Calculations on NbW (I41/amd) (-3% biaxial strain in the (110) plane) with TPSS (remark: doubtful: it includes the strain energy of another functional's geometry) yield a strain energy Es of 28.57 meV per atom.

Calculations on orthorhombic PdNiSi2 (Pmn21, no. 31) (-0.5% uniaxial strain along [001]) with MACE-MPA-0 (machine-learned potential) yield a strain energy Es of 0.150 meV per atom and a stress along the uniaxial loading direction (positive for tension) of -0.714 GPa.

Calculations on cubic perovskite potassium zinc fluoride (-2% uniaxial strain along [001]) with DFT-PBEsol yield a strain energy Es of 2.220 meV per atom and a stress along the uniaxial loading direction (positive for tension) of -2.418 GPa.

With GFN1-xTB (tight binding), we obtain for fluorite-type cobalt disilicide (Fm-3m, no. 225) (+1% biaxial strain in the (001) plane, other dimensions held) a strain energy Es of 3.044 meV per atom and an avg. in-plane stress (+ = tension) of 3.422 GPa.

Calculations on orthorhombic Mg3Zn4S3Se4 (Imm2, no. 44) (-1.5% biaxial strain in the (001) plane) with SevenNet-l3i5 (machine-learned potential) yield a strain energy Es of 1.960 meV per atom and an avg. in-plane stress (+ = tension) of -0.908 GPa.

Calculations on orthorhombic MgTiGeO5 (Amm2, no. 38) (+3% biaxial strain in the (100) plane) with DFT-PBEsol yield a strain energy Es of 20.48 meV per atom and an avg. in-plane stress (+ = tension) of 9.439 GPa.

Calculations on trigonal SnSi5C6 (P3m1, no. 156) (-4.5% biaxial strain in the (0001) plane, other dimensions held) with PET-OMat-S (machine-learned potential) yield a strain energy Es of 77.95 meV per atom and an avg. in-plane stress (+ = tension) of -27.08 GPa.

Calculations on KNaGeF6 (F-43m) (-0.5% biaxial strain in the (001) plane) with DFT-PBE yield a strain energy Es of 0.172 meV per atom and an avg. in-plane stress (+ = tension) of -0.356 GPa.

Calculations on rhombohedral B5N4P (R3m, no. 160) (-4.5% biaxial strain in the (0001) plane, other dimensions held) with PET-MAD-S 1.6 (machine-learned potential) yield a strain energy Es of 67.08 meV per atom and an avg. in-plane stress (+ = tension) of -37.95 GPa.

Calculations on Sn4GeSe10 (P-3m1) (+1.2% uniaxial strain along [1-100]) with MACE-MPA-0+D3(BJ) (machine-learned potential) yield a strain energy Es of 0.837 meV per atom and a stress along the uniaxial loading direction (positive for tension) of 0.883 GPa.

Calculations on diamond (carbon) (-0.5% biaxial strain in the (111) plane) with PET-OMat-S (machine-learned potential) yield a strain energy Es of 1.101 meV per atom and an avg. in-plane stress (+ = tension) of -6.197 GPa.

Calculations on hexagonal LaCrGe3 (P63/mmc, no. 194) (-2% biaxial strain in the (0001) plane) with r2SCAN+rVV10 (remark: doubtful) yield a strain energy Es of 12.96 meV per atom and an avg. in-plane stress (+ = tension) of -5.599 GPa.

With DFT-PBEsol, we obtain for thortveitite-type magnesium pyroarsenate (+1.6% uniaxial strain along [100]) a strain energy Es of 0.770 meV per atom and a stress along the uniaxial loading direction (positive for tension) of 1.503 GPa.

Calculations on InAlSb2 (P-4m2) (-0.75% biaxial strain in the (001) plane) with DFT-PBE yield a strain energy Es of 0.794 meV per atom and an avg. in-plane stress (+ = tension) of -0.510 GPa.

Calculations on orthorhombic Zr3N2O3 (Cmcm, no. 63) (+2.4% biaxial strain in the (001) plane) with DFT-PBE (remark: doubtful) yield a strain energy Es of 17.04 meV per atom.

Calculations on Sc2InGaO6 (P-3m1) (+1.6% biaxial strain in the (0001) plane, other dimensions held) with MACE-MPA-0+D3(BJ) (machine-learned potential) yield a strain energy Es of 7.940 meV per atom and an avg. in-plane stress (+ = tension) of 6.196 GPa.

Calculations on tetragonal Na3Cl2Br (I4/mmm, no. 139) (+2% biaxial strain in the (110) plane) with PW91 yield a strain energy Es of 2.643 meV per atom and an avg. in-plane stress (+ = tension) of 0.849 GPa.

With PET-OMat-S (machine-learned potential), we obtain for Ga3Al4P2As5 (Cm) (-1% biaxial strain in the (010) plane) a strain energy Es of 2.183 meV per atom and an avg. in-plane stress (+ = tension) of -1.510 GPa.

Calculations on In2AsSb (C222) (-1.5% uniaxial strain along [100], other dimensions held) with PET-OMat-S (machine-learned potential) yield a strain energy Es of 2.721 meV per atom and a stress along the uniaxial loading direction (positive for tension) of -2.245 GPa.

Calculations on SnPtS4 (P2/m) (+2% biaxial strain in the (100) plane) with DFT-PBE (remark: doubtful: it includes the strain energy of another functional's geometry) yield a strain energy Es of 2.309 meV per atom.

Calculations on 3R-MoSSe (+2% uniaxial strain along [11-20], other dimensions held) with MACE-MPA-0+D3(BJ) (machine-learned potential) yield a strain energy Es of 5.422 meV per atom and a stress along the uniaxial loading direction (positive for tension) of 4.517 GPa.

Calculations on hexagonal Mg2Ni (P6222) (-3% uniaxial strain along [0001]) with PET-OMat-S (machine-learned potential) yield a strain energy Es of 5.422 meV per atom and a stress along the uniaxial loading direction (positive for tension) of -3.421 GPa.

With rev-vdW-DF2, we obtain for PbBr2 (Cmce) (+3% biaxial strain in the (001) plane, other dimensions held) a strain energy Es of 6.804 meV per atom and an avg. in-plane stress (+ = tension) of 1.022 GPa.

Calculations on Pb3Ti2SnO9 (Pm) (+0.8% uniaxial strain along [010]) with MACE-MPA-0 (machine-learned potential) yield a strain energy Es of 0.330 meV per atom and a stress along the uniaxial loading direction (positive for tension) of 0.901 GPa.